TASK on r2SCAN geometries predicts that InSb (F-43m) with B on 3.12% of the In sites (4.5×10²⁰ cm⁻³) (periodic array of neutral dopants, at the undoped r2SCAN+rVV10 lattice, no spin-orbit coupling) (remark: not checked against measurements) has a shift of the valence band maximum on doping, referenced to the host atomic cores of -0.006 eV, a retained spectral weight at the valence band maximum (VBM) of 97 %, a proportion of the VBM wavefunction residing on B of 0.3 %, a dopant-induced CB edge shift (host-core reference) of -0.185 eV, a spectral weight PKm(k) of the conduction band edge state of 90 % and a B contribution to the conduction band minimum of 3.4 %.
TASK on r2SCAN geometries gives S-doped InGaZnO₄ (R3m, 1.56% of O sites, 7.7×10²⁰ cm⁻³) (separate Ga and Zn layers, neutral dopants (periodic supercell), site neighbored by 1 Ga and 3 Zn, pristine r2SCAN lattice, site symmetry 3m, spin-orbit coupling excluded) (remark: not checked against measurements; another form is close in energy, and other methods may prefer it) a shift of the valence band maximum on doping, referenced to the host atomic cores of 0.187 eV, a retained spectral weight at the valence band maximum (VBM) of 55 %, a proportion of the VBM wavefunction residing on S of 19 %, a dopant-induced CB edge shift (host-core reference) of 0.046 eV, a spectral weight PKm(k) of the conduction band edge state of 99 % and a S contribution to the conduction band minimum of 0.7 %.
DFT (r2SCAN) gives Zr-doped Zn₂SnO₄ (P₄₁₂₂), 6.25% Zr_Zn, 1.5×10²¹ cm⁻³ (periodic supercell, dopant charge state q = 0, site next to 6 O, undoped r2SCAN cell parameters, site point group 2, SOC not included) (remark: not checked against measurements; another form is close in energy, and other methods may prefer it) a shift of the valence band maximum on doping, referenced to the host atomic cores of -0.099 eV, a retained spectral weight at the valence band maximum (VBM) of 84 %, a proportion of the VBM wavefunction residing on Zr of 0.2 %, a dopant-induced CB edge shift (host-core reference) of -0.076 eV, a spectral weight PKm(k) of the conduction band edge state of 97 % and a Zr contribution to the conduction band minimum of 1.0 %.
DFT (r2SCAN) predicts that tetragonal SnO₂ (P42/mnm) doped with 5.7×10²⁰ cm⁻³ S (1.04% of the O sites) (periodic array of neutral dopants, undoped r2SCAN lattice, site symmetry m, no SOC) (remark: not checked against measurements; another form is close in energy, and other methods may prefer it) has a shift of the valence band maximum on doping, referenced to the host atomic cores of -0.049 eV, a retained spectral weight at the valence band maximum (VBM) of 85 %, a proportion of the VBM wavefunction residing on S of 2.6 %, a dopant-induced CB edge shift (host-core reference) of 0.054 eV, a spectral weight PKm(k) of the conduction band edge state of 99 % and a S contribution to the conduction band minimum of 0.8 %.
DFT (r2SCAN) predicts that InAlP2 (P-4m2) with Se on 3.12% of the P sites (6.8×10²⁰ cm⁻³) (ordered alloy, periodic array of neutral dopants, at the undoped r2SCAN lattice, no spin-orbit coupling) (remark: not checked against measurements) has a shift of the valence band maximum on doping, referenced to the host atomic cores of -0.055 eV, a retained spectral weight at the valence band maximum (VBM) of 99 %, a proportion of the VBM wavefunction residing on Se of 1.5 %, a dopant-induced CB edge shift (host-core reference) of -0.051 eV, a spectral weight PKm(k) of the conduction band edge state of 96 % and a Se contribution to the conduction band minimum of 2.1 %.
LAK on r2SCAN geometries predicts that Te-doped InSb (F-43m, 9.0×10²⁰ cm⁻³, 6.25% of Sb sites substituted) (regular array of uncharged dopant atoms, r2SCAN+rVV10-optimized cell of the undoped host, spin-orbit effects omitted) (remark: not checked against measurements) has a shift of the valence band maximum on doping, referenced to the host atomic cores of -0.112 eV, a retained spectral weight at the valence band maximum (VBM) of 97 %, a proportion of the VBM wavefunction residing on Te of 2.9 %, a dopant-induced CB edge shift (host-core reference) of -0.125 eV, a spectral weight PKm(k) of the conduction band edge state of 99 % and a Te contribution to the conduction band minimum of 2.5 %.
TASK on r2SCAN geometries predicts that SnO2 (P42/mnm) with Se on 3.12% of the O sites (1.7×10²¹ cm⁻³) (periodic array of neutral dopants, at the undoped r2SCAN lattice, site symmetry m, no spin-orbit coupling) (remark: not checked against measurements; another form is close in energy, and other methods may prefer it) has a shift of the valence band maximum on doping, referenced to the host atomic cores of -0.140 eV, a retained spectral weight at the valence band maximum (VBM) of 78 %, a proportion of the VBM wavefunction residing on Se of 2.2 %, a dopant-induced CB edge shift (host-core reference) of 0.152 eV, a spectral weight PKm(k) of the conduction band edge state of 94 % and a Se contribution to the conduction band minimum of 2.9 %.
HSE06 on r2SCAN geometries gives bulk Ge (Fd-3m) containing Se_Ge defects at a site fraction of 1.56% (6.8×10²⁰ cm⁻³) (periodic dopants in the neutral charge state, undoped r2SCAN lattice vectors, spin-orbit effects omitted, bottom of the conduction band taken at L) (remark: not checked against measurements; its carriers are neither clearly free nor bound) a shift of the valence band maximum on doping, referenced to the host atomic cores of -0.113 eV, a retained spectral weight at the valence band maximum (VBM) of 96 % and a proportion of the VBM wavefunction residing on Se of 1.8 %.
LAK on r2SCAN geometries gives cubic SrTiO3 (Pm-3m) with Ce on 6.25% of the Sr sites (1.0×10²¹ cm⁻³) (periodic array of neutral dopants, at the undoped r2SCAN lattice, no spin-orbit coupling) (remark: not checked against measurements; forms that distort the whole host were lower) a shift of the valence band maximum on doping, referenced to the host atomic cores of -0.061 eV, a retained spectral weight at the valence band maximum (VBM) of 99 %, a proportion of the VBM wavefunction residing on Ce of 0.3 %, an energy of the minority-spin valence band edge relative to the majority-spin edge of 0.000 eV, a dopant-induced CB edge shift (host-core reference) of 0.058 eV and a spectral weight PKm(k) of the conduction band edge state of 100 %.
LAK on r2SCAN geometries predicts that Al-doped ZnSe (F-43m, 6.9×10²⁰ cm⁻³, 3.12% of Zn sites substituted) (periodic dopants in charge state q = 0, undoped lattice parameters from r2SCAN, w/o SOC) (remark: not checked against measurements) has a shift of the valence band maximum on doping, referenced to the host atomic cores of -0.065 eV, a retained spectral weight at the valence band maximum (VBM) of 97 %, a proportion of the VBM wavefunction residing on Al of 0.1 %, a dopant-induced CB edge shift (host-core reference) of -0.061 eV, a spectral weight PKm(k) of the conduction band edge state of 99 % and an Al contribution to the conduction band minimum of 2.1 %.
TASK on r2SCAN geometries gives Li-doped ZnSe (F-43m, 6.9×10²⁰ cm⁻³, 3.12% of Zn sites substituted) (periodic dopants in charge state q = 0, undoped lattice parameters from r2SCAN, w/o SOC) (remark: not checked against measurements) a shift of the valence band maximum on doping, referenced to the host atomic cores of 0.043 eV, a retained spectral weight at the valence band maximum (VBM) of 98 %, a proportion of the VBM wavefunction residing on Li of 0.3 %, a dopant-induced CB edge shift (host-core reference) of 0.099 eV, a spectral weight PKm(k) of the conduction band edge state of 97 % and a Li contribution to the conduction band minimum of 0.2 %.
LAK on r2SCAN geometries predicts that ZnO (hexagonal, P63mc) with 2.78% Bi occupancy on the Zn site (1.2×10²¹ cm⁻³) (periodic dopants in charge state q = 0, undoped lattice parameters from r2SCAN, w/o SOC) (remark: not checked against measurements) has a shift of the valence band maximum on doping, referenced to the host atomic cores of 0.003 eV, a retained spectral weight at the valence band maximum (VBM) of 90 %, a proportion of the VBM wavefunction residing on Bi of 0.0 %, a dopant-induced CB edge shift (host-core reference) of 0.348 eV, a spectral weight PKm(k) of the conduction band edge state of 76 % and a Bi contribution to the conduction band minimum of 6.0 %.
DFT (r2SCAN) predicts that α-Ga2O3 (R-3c) with W on 3.12% of the Ga sites (1.3×10²¹ cm⁻³) (periodic array of neutral dopants, at the undoped r2SCAN lattice, site symmetry 3, no spin-orbit coupling) (remark: not checked against measurements) has a shift of the valence band maximum on doping, referenced to the host atomic cores of -0.038 eV, a retained spectral weight at the valence band maximum (VBM) of 96 %, a proportion of the VBM wavefunction residing on W of 0.1 % and an energy of the minority-spin valence band edge relative to the majority-spin edge of 0.012 eV.
DFT (r2SCAN) gives Mn-substituted 4H-SiC (P63mc, 6.25% of Si atoms replaced, dopant density 3.0×10²¹ cm⁻³) (dopants: neutral and periodic, site: quasi-cubic, neighbors: 4 C, lattice: undoped r2SCAN, site symmetry: 3m, SOC: off) (remark: not checked against measurements; another form is close in energy, and other methods may prefer it) a shift of the valence band maximum on doping, referenced to the host atomic cores of -0.171 eV, a retained spectral weight at the valence band maximum (VBM) of 74 %, a proportion of the VBM wavefunction residing on Mn of 1.5 % and an energy of the minority-spin valence band edge relative to the majority-spin edge of 0.018 eV.